Calculations on an I atom occupying a S lattice site (site 1 of 3) in In2Ga2S3Te (P3m1, no. 156) (1/12 substitution) with rVV10 (remark: doubtful) yield a substitution energy of 0.88 eV.
With PBEsol, we obtain for Ag substituting for Cu in RuCu2Al6 (P-3m1) (1 in 8) a substitution energy of 0.39 eV.
With PBEsol, we obtain for Ir substituting for Cu in Cu3AsS4 (P-43m) (1 in 12) a substitution energy of 1.22 eV.
Calculations on Mg substituting for Cu in Sr2CuO3 (Immm) (1 in 5) with r²SCAN yield a substitution energy of -2.65 eV.